Computed values

When the oxygen vacancy near the interface between Al2O3 and In-terminated InAs(001) (0.2 Å into the InAs from interface 2, the lower cation-terminated (001) face of InAs against Al2O3, at a site bonded to 1 Al + 2 In) is calculated with HISS (remark: one site in one model; shallow levels aren't counted; includes a wider rearrangement of the stack), the stable charge state across the InAs band gap is 2 e.
We ran r2SCAN on the arsenic vacancy near the interface between HfO2 and In-terminated InAs(001) (8.1 Å into the InAs from interface 1, the upper cation-terminated (001) face of InAs against HfO2, at a site bonded to 4 In) (remark: one site in one model; shallow levels aren't counted) and found that its stable charge state across the InAs band gap is 1 e.